First-principles data

Ag3InGa2S6 (C2/m, #12)
functional: HSE06 hybrid DFT
computed band-gap energy: 1.95 eV

HgBe4STe4 (R3m, #160)
functional: PET-MAD-S 1.6 (machine-learned potential)
B_0: 54 GPa